Crystal; Case; Functional; Remark; (0/-2) level's depth below the conduction band minimum [eV]; (0/-2) level relative to the valence band maximum [eV]
interstitial oxygen in low-density amorphous InGaZnO4 (5.53 g/cm³); site hosting a peroxide anion at net defect charge 0, cation–O distances 1.99 Å (Ga), 2.10 and 2.43 Å (both Zn) for one atom, 1.98 and 2.01 Å (both Zn) for the other; DD-PBE0; "a learned potential made the glass; not checked against measurements, and a related check on crystals missed; one site in one model"; 1.48; 2.06